Simulation summary

| Crystal | Space group | Case | Functional | Density of states within about 0.4 eV of the Fermi level [states/eV per atom] |
|---|---|---|---|---|
| cubic SnTi3 | #221 | Pb at the Sn position (PbSn), 1 of 8 replaced | DFT (r2SCAN) | 1.348 |